Relaxed structures from a DFT study of a Ge vacancy near the interface of HfO2/SiO2 on Si0.75Ge0.25(001) strained to Si

They can include metastable forms and reference structures, such as a clean host or a free molecule. Learned potentials proposed many of the starting structures, and made any amorphous part.

A periodic cell (Ge21H4Hf33O130Si100, charge -4), relaxed in r2SCAN:
288
Lattice="10.8885 0 0 0 10.8885 0 1.0626 -0.3853 38.1647" pbc="T T T"
O 2.815 2.662 0.101
O 8.266 8.079 0.15
O 2.538 8.931 0.139
Si 1.613 1.546 0.294
Si 3.97 3.82 0.267
Si 9.402 9.238 0.272
H 4.05 10.757 0.265
Si 2.005 7.392 0.394
Si 7.434 1.768 0.534
Si 9.136 3.481 0.536
Si 7.089 6.986 0.466
Si 2.779 10.418 0.977
Ge 5.357 8.275 1.464
Si 3.051 5.606 1.596
Si 0.123 8.091 1.611
Si 8.424 0 1.688
Si 5.574 2.68 1.662
Ge 8.237 5.323 1.725
Ge 0.106 2.63 1.761
Si 4.116 1.145 2.783
Ge 1.561 4.193 2.936
Si 1.564 9.497 2.904
Ge 6.916 9.477 2.936
Si 9.721 6.697 3.003
Si 6.877 4 3.137
Si 4.42 6.781 3.08
Si 9.75 1.225 3.183
Si 5.548 -0.006 4.304
Ge 2.947 2.656 4.27
Si 2.921 8.129 4.321
Si 8.326 2.642 4.432
Si 0.185 5.427 4.42
Ge 8.356 8.117 4.361
Si 0.292 10.788 4.441
Si 5.635 5.401 4.52
Si 6.938 1.272 5.718
Si 1.564 6.792 5.718
Si 4.268 9.495 5.738
Si 1.584 1.345 5.773
Si 4.239 4.018 5.756
Si 9.717 4.031 5.779
Si 7.02 6.768 5.832
Si 9.758 9.456 5.751
Ge 8.352 -0.063 7.107
Si 2.952 -0.006 7.137
Ge 5.599 2.639 7.123
Ge 2.897 5.414 7.134
Si 0.198 2.674 7.155
Si 8.399 5.416 7.171
Si 5.631 8.142 7.157
Ge 11.071 8.079 7.154
Si 9.723 1.305 8.512
Si 1.535 4.05 8.542
Ge 6.982 4.052 8.524
Si 4.299 6.758 8.533
Ge 1.563 9.512 8.524
Si 7.003 9.474 8.548
Si 4.284 1.304 8.579
Si 9.722 6.739 8.595
Si 11.028 -0.059 9.898
Si 5.685 -0.035 9.929
Ge 8.349 2.639 9.939
Si 2.942 2.734 9.894
Si 5.621 5.408 9.931
Ge 2.955 8.121 9.947
Si 8.355 8.125 9.937
Si 11.091 5.39 9.951
Si 1.546 1.333 11.126
Si 9.695 4.049 11.282
Si 1.558 6.754 11.328
Si 6.977 6.765 11.281
Si 4.368 9.499 11.29
Si 9.69 9.487 11.348
Si 6.996 1.284 11.395
Si 4.304 4.057 11.354
Ge 2.951 0.046 12.51
Ge 11.053 2.595 12.543
Ge 8.324 5.41 12.687
Si 2.976 5.482 12.703
Ge 5.676 8.127 12.748
Si 11.093 8.128 12.681
Si 8.337 -0.081 12.794
Si 5.656 2.677 12.759
Ge 1.563 4.013 13.88
Si 1.639 9.54 13.892
Si 4.281 1.278 14.075
Si 9.767 1.257 14.073
Si 9.739 6.785 14.067
Si 6.975 4.045 14.17
Si 4.23 6.86 14.2
Ge 7.038 9.46 14.345
Si 2.644 2.454 15.235
Si 10.916 5.152 15.221
Si 0.546 0.124 15.319
Si 8.709 2.91 15.319
Si 3.258 8.726 15.368
Si 5.056 10.364 15.39
Si 5.834 5.707 15.46
Si 8.262 7.77 15.62
O 1.566 1.333 15.743
O 9.816 4.043 15.796
O 7.066 6.694 15.895
H 0.799 5.764 16.324
O 3.074 3.247 16.587
O 8.185 2.137 16.665
O 11.207 10.217 16.744
H 5.301 -0.093 16.797
O 5.114 5.377 16.89
O 2.493 8.629 16.854
O 8.925 8.009 17.11
Si 1.294 9.336 17.724
O 6.5 3.527 18.024
Si 2.609 3.31 18.139
Si 7.868 2.667 18.164
O 1.085 3.913 18.245
O 10.06 5.845 18.15
Si 5.331 4.612 18.293
Si 9.808 7.434 18.359
O 11.236 8.195 18.379
O 2.697 1.831 18.746
O 9.243 3.406 18.655
O 3.846 4.156 18.799
Si 10.52 4.431 18.829
O 1.97 10.219 18.896
O 7.41 1.458 19.106
O 5.968 5.526 19.465
Si 2.12 0.714 19.765
O 9.011 7.663 19.774
O 0.623 1.242 20.13
O 6.699 9.994 20.097
O 9.185 0.211 20.433
Si 7.575 0.463 20.365
O 10.744 4.697 20.389
Si 6.425 5.155 20.987
O 2.992 0.563 21.09
Si 10.365 0.986 21.213
O 7.869 4.503 21.244
Si 9.249 7.943 21.366
Hf 6.036 8.764 21.485
O 5.32 4.134 21.617
O 10.467 8.87 21.638
O 6.425 6.637 21.668
O 7.213 1.094 21.788
O 3.314 5.725 21.876
O 9.998 2.38 22.021
Hf 9.769 4.42 22.036
O 4.166 8.204 22.025
O 9.36 6.548 22.242
O 7.925 8.551 22.192
O 2.875 3.135 22.308
O 1.578 7.642 22.329
Si 3.932 4.324 22.402
O 10.842 0.184 22.535
Si 3.048 7.157 22.551
O 5.472 10.217 22.726
Hf 3.196 1.113 23.073
O 11.321 4.755 23.331
Hf 0.71 9.204 23.268
O 2.571 9.928 23.445
Hf 7.624 6.632 23.504
O 5.095 1.963 23.591
Hf 6.663 0.806 23.685
O 1.452 1.78 23.793
O 6.488 5.026 24
O 8.403 2.017 24.149
O 3.919 4.538 24.067
O 8.874 4.864 24.127
Hf 10.395 1.502 24.152
O 3.378 7.194 24.222
O 5.904 7.622 24.169
Hf 4.435 9.203 24.265
Hf 1.909 3.679 24.407
O 11.478 7.809 24.809
Hf 10.49 5.99 24.9
O 8.755 7.467 24.944
O 10.635 10.573 24.938
O 3.711 0.372 25.125
O 6.178 10.143 25.07
Hf 7.479 3.6 25.177
Hf 5.055 5.952 25.16
O 10.98 3.043 25.469
Hf 4.455 2.311 25.639
O 6.571 1.68 25.686
O 1.411 5.482 25.66
O 5.604 4.074 26.145
O 2.652 3.021 26.23
Hf 2.16 7.332 26.19
O 3.702 8.81 26.175
O 6.697 6.344 26.489
O 3.784 6.067 26.707
O 8.553 9.816 26.691
O 9.812 6.036 26.78
Hf 6.728 -0.167 26.91
Hf 8.299 7.644 26.924
O 1.415 0.781 27.032
O 1.265 9.129 27.033
Hf 10.488 10.408 26.973
Hf 3.032 10.552 27.012
O 7.995 3.796 27.062
O 9.889 1.449 27.237
Hf 0.915 2.73 27.372
O 4.689 0.901 27.471
O 6.469 8.859 27.714
Hf 6.492 4.962 28.036
O 9.974 8.015 28.166
O 1.944 6.939 28.259
O 7.234 1.184 28.364
O 10.349 3.948 28.39
Hf 8.842 2.529 28.529
O 2.16 3.888 28.568
O 4.86 3.777 28.667
Hf 3.384 5.508 28.698
O 8.025 6.218 28.698
Hf 9.95 5.899 28.896
O 5.235 6.446 29.027
O 2.756 9.776 28.994
Hf 0.843 8.552 29.141
O 10.612 10.364 29.07
Hf 5.543 1.943 29.299
O 0.91 1.911 29.532
Hf 5.771 8.378 29.528
O 7.27 3.523 29.554
O 5.395 10.539 29.819
O 3.696 1.563 30.037
O 11.045 6.989 30.285
O 9.256 1.923 30.437
Hf 2.337 3.027 30.4
O 7.391 8.253 30.513
O 2.929 5.172 30.607
Hf 3.585 10.415 30.641
Hf 10.884 0.534 30.749
O 9.521 4.711 30.924
O 4.375 8.51 31.006
O 0.934 9.402 31.064
O 5.82 2.556 31.385
Hf 7.901 3.277 31.536
O 1.936 0.917 31.754
O 1.037 3.737 31.852
Si 10.552 4.549 32.145
Si 7.711 8.446 32.081
O 7.058 4.963 32.236
O 3.477 3.415 32.279
Hf 11.166 7.914 32.32
O 9.864 0.133 32.444
O 2.382 7.246 32.424
O 9.169 7.894 32.366
O 7.446 9.992 32.453
Si 4.826 2.639 32.679
Hf 2.502 5.226 32.68
O 7.779 1.74 32.779
O 11.221 5.853 32.822
O 3.205 9.883 32.808
O 6.499 7.629 32.893
O 4.26 1.15 33.038
Si 8.386 0.284 33.076
Si 2.745 0.514 33.13
O 4.726 5.993 33.111
Hf 4.069 8.005 33.056
O 9.728 3.621 33.232
Si 6.374 5.978 33.254
O 5.43 3.341 34.024
O 11.17 8.74 34.127
O 1.903 0.795 34.44
O 2.529 5.331 34.65
O 8.238 0.079 34.693
O 7.188 5.879 34.66
Si 9.956 3.445 34.892
O 3.43 7.799 34.918
O 11.498 2.911 35.183
O 8.771 2.501 35.415
O 9.619 4.916 35.449
O 9.267 7.458 35.427
O 3.458 2.546 35.463
Si 5.086 2.793 35.546
Si 1.927 1.963 35.582
Si 2.527 6.629 35.626
Si 10.752 8.149 35.571
Si 7.784 1.237 35.729
O 6.173 1.563 35.652
Si 8.472 6.065 35.662
O 11.867 7.026 35.908
O 5.389 3.754 36.819
O 10.772 9.195 36.837
O 1.802 1.27 37.021
O 7.835 5.959 37.137
O 3.096 6.264 37.094
O 8.104 0.754 37.219
H 10.643 3.506 37.352

A periodic cell (Ge21H4Hf33O130Si100, charge -3, net moment 1 μB), relaxed in r2SCAN:
288
Lattice="10.8885 0 0 0 10.8885 0 1.0626 -0.3853 38.1647" pbc="T T T"
O 2.815 2.662 0.086
O 8.266 8.078 0.139
O 2.535 8.93 0.129
Si 1.613 1.547 0.289
Si 3.969 3.82 0.265
Si 9.4 9.238 0.273
H 4.05 10.754 0.261
Si 2.003 7.392 0.396
Si 7.434 1.769 0.533
Si 9.134 3.482 0.529
Si 7.09 6.986 0.464
Si 2.776 10.417 0.968
Ge 5.356 8.275 1.456
Si 3.051 5.605 1.593
Si 0.122 8.094 1.611
Si 8.423 0.001 1.686
Si 5.573 2.68 1.658
Ge 8.238 5.324 1.72
Ge 0.106 2.632 1.753
Si 4.113 1.144 2.777
Ge 1.56 4.193 2.931
Si 1.568 9.501 2.9
Ge 6.914 9.477 2.931
Si 9.721 6.698 2.999
Si 6.877 4.001 3.131
Si 4.422 6.782 3.075
Si 9.752 1.227 3.177
Si 5.547 -0.006 4.297
Ge 2.946 2.656 4.264
Si 2.923 8.129 4.315
Si 8.327 2.643 4.425
Si 0.185 5.427 4.414
Ge 8.356 8.118 4.355
Si 0.294 10.791 4.436
Si 5.636 5.401 4.515
Si 6.939 1.273 5.71
Si 4.24 4.019 5.749
Si 1.565 6.793 5.711
Si 4.268 9.495 5.732
Si 9.758 9.458 5.743
Si 1.585 1.346 5.768
Si 9.718 4.031 5.773
Si 7.021 6.769 5.827
Ge 8.353 -0.061 7.1
Si 2.953 -0.004 7.13
Ge 5.6 2.64 7.116
Si 0.199 2.675 7.149
Ge 2.899 5.415 7.126
Ge 11.072 8.081 7.146
Si 8.401 5.418 7.165
Si 5.632 8.143 7.151
Si 9.724 1.306 8.505
Si 1.537 4.052 8.535
Ge 6.984 4.053 8.517
Si 4.3 6.759 8.526
Ge 1.564 9.513 8.516
Si 7.004 9.476 8.541
Si 4.285 1.306 8.572
Si 9.724 6.742 8.588
Si 11.03 -0.057 9.893
Si 5.687 -0.032 9.924
Ge 8.35 2.642 9.933
Si 2.943 2.735 9.889
Si 5.623 5.41 9.925
Si 11.094 5.393 9.945
Ge 2.955 8.123 9.941
Si 8.356 8.127 9.931
Si 1.548 1.335 11.123
Si 4.305 4.059 11.348
Si 9.697 4.052 11.275
Si 1.56 6.756 11.323
Si 6.978 6.769 11.275
Si 4.368 9.503 11.283
Si 9.693 9.488 11.343
Si 6.997 1.288 11.389
Ge 2.952 0.049 12.51
Ge 11.057 2.601 12.542
Ge 8.328 5.416 12.685
Si 2.977 5.483 12.702
Ge 5.678 8.131 12.745
Si 11.095 8.13 12.681
Si 8.338 -0.077 12.793
Si 5.658 2.679 12.757
Ge 1.565 4.016 13.884
Si 1.64 9.542 13.893
Si 4.285 1.279 14.075
Si 9.769 1.263 14.071
Si 9.741 6.79 14.071
Si 6.979 4.048 14.166
Si 4.234 6.858 14.197
Ge 7.038 9.465 14.345
Si 2.646 2.454 15.239
Si 10.918 5.157 15.227
Si 0.548 0.129 15.32
Si 8.711 2.916 15.322
Si 3.26 8.725 15.371
Si 5.06 10.366 15.398
Si 5.841 5.709 15.459
Si 8.261 7.776 15.625
O 1.571 1.332 15.756
O 9.817 4.049 15.805
O 7.07 6.696 15.905
H 0.797 5.766 16.336
O 3.077 3.247 16.593
O 8.186 2.146 16.67
O 11.204 10.219 16.745
H 5.297 -0.09 16.807
O 5.122 5.373 16.891
O 2.494 8.633 16.859
O 8.922 8.014 17.12
Si 1.292 9.338 17.72
O 6.5 3.524 18.05
Si 2.614 3.318 18.141
Si 7.874 2.672 18.167
O 10.06 5.854 18.169
O 1.089 3.917 18.256
Si 5.332 4.615 18.293
Si 9.807 7.444 18.365
O 11.236 8.203 18.391
O 9.246 3.413 18.666
O 2.71 1.843 18.764
O 3.847 4.166 18.805
Si 10.523 4.436 18.831
O 1.965 10.226 18.896
O 7.436 1.456 19.113
O 5.964 5.533 19.469
Si 2.106 0.721 19.751
O 9.016 7.68 19.788
O 0.611 1.262 20.11
O 6.7 10.008 20.117
Si 7.573 0.479 20.385
O 10.745 4.694 20.397
O 9.179 0.217 20.502
Si 6.415 5.157 20.987
O 2.964 0.557 21.094
Si 10.384 1.001 21.224
O 7.859 4.502 21.254
Si 9.235 7.952 21.379
Hf 6.028 8.765 21.483
O 5.309 4.134 21.62
O 6.415 6.635 21.676
O 10.431 8.897 21.689
O 7.175 1.125 21.796
O 3.291 5.724 21.872
O 10.013 2.388 22.05
Hf 9.755 4.431 22.029
O 4.162 8.202 22.032
O 9.352 6.552 22.248
O 7.904 8.549 22.207
O 2.869 3.127 22.336
O 1.568 7.652 22.33
Si 3.921 4.329 22.399
O 10.936 0.221 22.531
Si 3.037 7.159 22.55
O 5.455 10.226 22.731
Hf 3.182 1.081 23.041
O 11.315 4.766 23.337
Hf 0.707 9.21 23.282
O 2.58 9.928 23.446
Hf 7.612 6.628 23.508
O 5.052 1.957 23.627
Hf 6.647 0.811 23.689
O 1.508 1.787 23.864
O 6.482 5.016 24
O 3.893 4.548 24.062
O 8.871 4.863 24.129
Hf 10.413 1.512 24.154
O 8.41 1.998 24.164
O 3.372 7.192 24.222
O 5.899 7.618 24.184
Hf 4.441 9.193 24.271
Hf 1.882 3.738 24.402
O 11.475 7.813 24.821
Hf 10.467 6.005 24.912
O 10.625 10.575 24.926
O 8.748 7.463 24.951
O 3.709 0.365 25.134
O 6.188 10.146 25.07
Hf 7.489 3.599 25.182
Hf 5.052 5.943 25.166
O 10.983 3.058 25.462
O 6.572 1.68 25.689
Hf 4.483 2.276 25.704
O 1.402 5.483 25.656
O 5.596 4.048 26.131
O 2.664 3.025 26.196
Hf 2.162 7.33 26.195
O 3.703 8.808 26.177
O 6.698 6.321 26.488
O 3.779 6.058 26.702
O 8.559 9.81 26.694
O 9.807 6.028 26.786
Hf 6.747 -0.186 26.923
Hf 8.297 7.631 26.938
O 1.42 0.782 27.012
O 1.268 9.129 27.033
Hf 10.492 10.412 26.974
Hf 3.019 10.534 27.028
O 7.995 3.791 27.064
O 9.894 1.452 27.224
Hf 0.923 2.729 27.373
O 4.676 0.911 27.461
O 6.469 8.847 27.709
Hf 6.499 4.954 28.05
O 9.971 8.004 28.172
O 1.952 6.94 28.257
O 7.236 1.182 28.356
O 10.358 3.944 28.384
Hf 8.853 2.522 28.537
O 2.179 3.873 28.552
O 4.873 3.76 28.658
Hf 3.385 5.503 28.703
O 8.022 6.216 28.703
Hf 9.949 5.889 28.916
O 5.237 6.435 29.024
O 2.753 9.781 29
Hf 0.837 8.545 29.148
O 10.613 10.362 29.059
Hf 5.56 1.942 29.329
O 0.915 1.904 29.515
Hf 5.772 8.369 29.534
O 7.282 3.517 29.559
O 5.401 10.538 29.802
O 3.706 1.562 30.035
O 11.055 6.976 30.28
O 9.266 1.918 30.435
Hf 2.337 3.02 30.401
O 7.393 8.248 30.51
O 2.925 5.159 30.599
Hf 3.596 10.416 30.646
Hf 10.889 0.526 30.753
O 9.53 4.713 30.912
O 4.379 8.512 31
O 0.92 9.396 31.062
O 5.826 2.553 31.386
Hf 7.913 3.277 31.553
O 1.937 0.913 31.743
O 1.036 3.729 31.847
Si 10.556 4.547 32.141
Si 7.714 8.437 32.082
O 7.056 4.96 32.228
O 3.48 3.409 32.27
Hf 11.168 7.91 32.335
O 9.867 0.128 32.439
O 2.386 7.24 32.417
O 9.172 7.88 32.357
O 7.452 9.983 32.448
Si 4.826 2.633 32.681
Hf 2.508 5.221 32.689
O 7.781 1.729 32.77
O 11.226 5.848 32.82
O 3.198 9.878 32.797
O 6.496 7.623 32.887
O 4.259 1.139 33.018
Si 8.389 0.275 33.078
Si 2.741 0.509 33.126
O 4.722 5.988 33.105
Hf 4.068 8.001 33.065
O 9.716 3.621 33.217
Si 6.372 5.972 33.254
O 5.431 3.335 34.02
O 11.167 8.742 34.127
O 1.898 0.793 34.431
O 2.529 5.328 34.649
O 8.237 0.072 34.691
O 7.186 5.874 34.655
Si 9.951 3.442 34.887
O 3.426 7.793 34.915
O 11.495 2.909 35.162
O 3.456 2.542 35.446
O 8.764 2.497 35.399
O 9.617 4.915 35.433
O 9.263 7.457 35.417
Si 5.085 2.788 35.547
O 6.17 1.556 35.644
Si 1.923 1.962 35.576
Si 2.522 6.625 35.632
Si 10.746 8.149 35.575
Si 7.781 1.232 35.728
Si 8.47 6.064 35.66
O 11.86 7.021 35.897
O 5.388 3.753 36.812
O 10.772 9.196 36.835
O 1.798 1.272 37.013
O 7.835 5.956 37.133
O 3.091 6.261 37.094
O 8.105 0.755 37.215
H 10.635 3.502 37.34

A periodic cell (Ge21H4Hf33O130Si100, charge +3, net moment 1 μB), relaxed in r2SCAN:
288
Lattice="10.8885 0 0 0 10.8885 0 1.0626 -0.3853 38.1647" pbc="T T T"
Si 1.318 2.056 0.179
O 2.794 2.641 0.154
Si 4.028 3.782 0.231
O 8.32 8.085 0.182
Si 9.456 9.248 0.207
Si 7.454 1.731 0.434
Si 9.061 3.527 0.449
Si 7.144 6.994 0.363
Si 2.09 7.347 0.404
O 2.839 8.829 0.456
Si 4.026 9.851 0.979
Si 8.472 -0.003 1.636
Si 5.598 2.578 1.612
Si 3.073 5.53 1.577
Si 0.178 8.1 1.56
Ge 8.189 5.323 1.726
Ge 5.598 8.205 1.716
Ge 10.827 2.772 1.896
Si 4.257 0.91 2.724
Si 9.779 6.657 2.945
Ge 1.637 4.152 2.97
Si 6.85 3.938 3.115
Si 4.357 6.721 3.121
Si 1.425 9.359 3.114
Ge 7.107 9.507 3.055
Si 9.715 1.173 3.211
Ge 2.95 2.46 4.199
Si 8.31 2.621 4.445
Si 0.2 5.38 4.423
Ge 8.442 8.013 4.402
Si 2.915 8.079 4.409
Si 5.62 10.799 4.39
Si 5.633 5.339 4.515
Si 0.228 10.756 4.534
Si 4.238 3.903 5.695
Si 1.588 1.275 5.8
Si 6.954 1.255 5.761
Si 9.726 3.988 5.777
Si 1.558 6.721 5.759
Si 7.025 6.699 5.828
Si 4.292 9.431 5.786
Si 9.735 9.395 5.817
Ge 2.901 5.298 7.129
Si 2.966 -0.061 7.169
Si 0.206 2.631 7.165
Ge 5.598 2.607 7.158
Si 8.409 5.363 7.182
Ge 11.085 8.031 7.202
Si 5.651 8.07 7.181
Ge 8.328 10.77 7.163
Si 9.727 1.258 8.513
Ge 6.991 4.014 8.536
Si 4.307 6.671 8.513
Ge 1.577 9.465 8.544
Si 4.281 1.265 8.593
Si 1.53 3.989 8.56
Si 9.715 6.694 8.607
Si 6.987 9.416 8.581
Si 2.94 2.686 9.926
Si 11.029 10.784 9.93
Si 5.678 -0.075 9.955
Ge 8.353 2.587 9.97
Si 11.094 5.349 9.965
Si 5.625 5.358 9.967
Ge 2.966 8.05 9.956
Si 8.357 8.078 9.964
Si 1.544 1.286 11.141
Si 9.693 4.017 11.281
Si 1.557 6.711 11.331
Si 6.975 6.728 11.295
Si 4.364 9.444 11.283
Si 6.99 1.24 11.41
Si 4.301 4.009 11.373
Si 9.687 9.443 11.363
Ge 2.944 -0.006 12.556
Ge 11.053 2.558 12.589
Si 2.974 5.445 12.72
Ge 8.323 5.369 12.741
Si 11.092 8.084 12.701
Si 8.331 -0.124 12.819
Si 5.658 2.638 12.79
Ge 5.68 8.095 12.787
Ge 1.55 3.999 13.887
Si 1.629 9.489 13.904
Si 4.281 1.238 14.093
Si 9.756 1.219 14.079
Si 9.742 6.753 14.086
Si 6.97 4.006 14.192
Si 4.215 6.833 14.199
Ge 7.025 9.437 14.364
Si 2.629 2.437 15.269
Si 10.926 5.132 15.282
Si 0.537 0.087 15.351
Si 8.708 2.871 15.375
Si 3.244 8.691 15.411
Si 5.059 10.346 15.446
Si 5.822 5.682 15.495
O 1.554 1.302 15.724
Si 8.264 7.746 15.666
O 9.824 4.008 15.782
O 7.072 6.66 15.863
H 0.822 5.746 16.367
O 3.049 3.264 16.578
O 8.182 2.1 16.693
O 11.192 10.158 16.735
H 5.326 -0.109 16.844
O 5.068 5.391 16.889
O 2.473 8.582 16.863
O 8.912 8.012 17.127
Si 1.276 9.293 17.75
O 6.504 3.565 17.95
Si 2.591 3.323 18.15
O 10.024 5.842 18.125
Si 7.85 2.687 18.189
O 1.07 3.929 18.229
Si 5.319 4.616 18.299
Si 9.784 7.424 18.397
O 11.223 8.162 18.396
O 9.238 3.413 18.64
O 2.68 1.824 18.701
O 3.84 4.147 18.796
Si 10.506 4.443 18.833
O 1.957 10.214 18.869
O 7.363 1.513 19.143
O 5.96 5.543 19.443
Si 2.068 0.723 19.712
O 8.99 7.689 19.791
O 0.573 1.265 20.042
O 6.661 10.06 20.134
Si 7.519 0.534 20.42
O 10.733 4.732 20.381
O 9.127 0.283 20.528
O 2.943 0.56 21.04
Si 6.4 5.192 20.976
Si 10.376 1.04 21.202
O 7.845 4.529 21.212
Si 9.205 7.995 21.387
Hf 5.995 8.812 21.499
O 5.294 4.161 21.593
O 6.401 6.674 21.648
O 10.391 8.959 21.678
O 7.098 1.197 21.814
O 3.262 5.761 21.817
O 10.026 2.43 22.033
Hf 9.716 4.47 22.009
O 4.139 8.238 22.004
O 9.331 6.59 22.239
O 7.875 8.588 22.21
O 2.864 3.144 22.315
O 1.547 7.696 22.298
Si 3.898 4.37 22.354
O 11.006 0.282 22.487
Si 3.015 7.192 22.517
O 5.374 10.305 22.736
Hf 3.161 1.047 22.961
O 11.299 4.831 23.292
Hf 0.691 9.241 23.26
O 2.574 9.963 23.439
Hf 7.588 6.667 23.495
Hf 6.581 0.866 23.704
O 4.916 1.99 23.733
O 1.586 1.826 23.876
O 3.844 4.608 24.009
O 6.47 5.039 23.965
Hf 10.434 1.555 24.112
O 8.865 4.885 24.096
O 8.41 2.01 24.153
O 3.353 7.224 24.193
O 5.878 7.651 24.161
Hf 1.843 3.844 24.325
Hf 4.429 9.216 24.282
O 11.468 7.849 24.804
Hf 10.44 6.056 24.882
O 8.743 7.486 24.93
O 10.636 10.62 24.881
Hf 5.034 5.954 25.13
O 6.211 10.173 25.052
O 3.708 0.373 25.182
Hf 7.504 3.633 25.155
O 11.003 3.1 25.404
O 1.386 5.503 25.616
O 6.585 1.7 25.701
Hf 4.544 2.247 25.86
O 2.714 3.04 26.057
O 5.592 4.047 26.079
Hf 2.154 7.344 26.163
O 3.71 8.803 26.178
O 6.701 6.316 26.453
O 3.766 6.057 26.671
O 8.602 9.809 26.669
O 9.8 6.037 26.755
Hf 6.82 -0.206 26.909
Hf 8.306 7.626 26.92
Hf 10.52 10.458 26.93
O 1.446 0.816 26.993
O 7.999 3.8 27.045
O 1.275 9.154 27.008
Hf 3.01 10.519 27.025
O 9.922 1.493 27.174
Hf 0.944 2.76 27.307
O 4.674 0.943 27.491
O 6.503 8.839 27.681
Hf 6.51 4.966 28.022
O 1.933 6.937 28.228
O 9.978 7.985 28.171
O 7.264 1.182 28.335
O 10.39 3.959 28.347
Hf 8.876 2.543 28.504
O 2.241 3.842 28.489
O 4.903 3.725 28.6
Hf 3.379 5.519 28.659
O 8.028 6.212 28.681
Hf 9.961 5.903 28.891
O 5.233 6.429 28.998
O 2.753 9.771 28.987
O 10.616 10.378 29.019
Hf 0.832 8.559 29.119
Hf 5.6 1.945 29.327
O 0.925 1.922 29.491
O 7.296 3.516 29.541
Hf 5.796 8.359 29.502
O 5.417 10.519 29.761
O 3.744 1.57 30.057
O 11.064 6.995 30.286
O 9.273 1.936 30.419
Hf 2.351 3.018 30.365
O 7.42 8.24 30.481
O 2.909 5.161 30.568
Hf 3.617 10.416 30.604
Hf 10.896 0.544 30.707
O 9.544 4.735 30.873
O 4.403 8.51 30.981
O 0.925 9.419 31.034
O 5.854 2.563 31.386
Hf 7.933 3.292 31.516
O 1.952 0.94 31.722
O 1.05 3.742 31.831
Si 7.727 8.467 32.045
Si 10.576 4.577 32.091
O 7.078 4.982 32.207
O 3.492 3.436 32.268
Hf 11.172 7.925 32.27
O 9.894 0.146 32.418
O 2.399 7.266 32.404
O 9.178 7.917 32.382
O 7.457 10.019 32.39
Hf 2.517 5.25 32.639
Si 4.84 2.66 32.654
O 7.811 1.767 32.792
O 11.239 5.863 32.81
O 3.234 9.909 32.774
O 6.502 7.658 32.858
Si 8.409 0.294 33.019
Hf 4.094 8.028 33.006
Si 2.766 0.533 33.082
O 4.272 1.19 33.078
O 4.731 6.01 33.079
O 9.702 3.67 33.176
Si 6.378 6.009 33.194
O 5.453 3.374 34.004
O 11.232 8.74 34.109
O 1.913 0.833 34.401
O 8.259 0.062 34.647
O 2.558 5.362 34.648
O 7.186 5.922 34.622
Si 9.932 3.487 34.807
O 3.466 7.856 34.908
O 11.502 3.016 35.09
Si 1.919 2.077 35.417
O 8.82 2.498 35.418
O 9.594 4.926 35.447
O 3.471 2.587 35.489
Si 5.113 2.799 35.486
O 9.308 7.481 35.451
Si 10.805 8.155 35.528
Si 7.81 1.233 35.644
O 6.199 1.579 35.647
Si 8.475 6.104 35.581
Si 2.574 6.678 35.581
O 1.034 7.064 35.972
O 5.399 3.724 36.821
O 10.804 9.226 36.813
O 1.676 1.466 36.932
O 7.812 6.016 37.084
O 3.195 6.36 37.078
O 8.118 0.718 37.156
H 10.745 3.563 37.344
H 5.448 10.282 37.952
